Crystal	Space group	Functional	Volume-specific absorption cross-section σ$_{abs}$/V of a small sphere in H₂O (400–700 nm) [μm²/μm³]	Volume-specific absorption cross-section σ$_{abs}$/V of a small sphere in H₂O (700–1350 nm) [μm²/μm³]
La6PdSe5	C2/m	r2SCAN+rVV10	24	13
HfNiPdZn	F$\bar{4}$3m, #216	r2SCAN	21	7.2
Ti$_2$MoMn	P4/mmm, #123	r2SCAN	13	4.2
Ba2Zn3In4Ga	P-4m2	r2SCAN	15	6.5
MgNb$_2$Pd$_9$	P4/mmm, #123	r2SCAN	8.7	2.2
MgNi$_2$In$_2$	P$\bar{3}$m1, #164	r2SCAN	16	9.4
Y4Ir3Au	P4/mmm	r2SCAN	23	5.9
Ta$_3$V$_8$Al	R3m, #160	r2SCAN	10	4.1
La$_2$PbSe	I4$_1$/amd, #141	r2SCAN+rVV10	17	7.8
ScVFe	Imma, #74	r2SCAN	14	3.7
Au$_6$GaSi	P$\bar{1}$, #2	r2SCAN	15	2.5
MgPdCuGa	F-43m	r2SCAN	29	0.94
SrRuO$_3$	R$\bar{3}$c, #167	r2SCAN	12	18
GdYO$_2$	R$\bar{3}$m, #166	r2SCAN	37	7.0
Ti2V2Al3	Cmmm	r2SCAN	14	4.7
Mg$_6$PtAu$_5$	Immm, #71	r2SCAN	10	2.3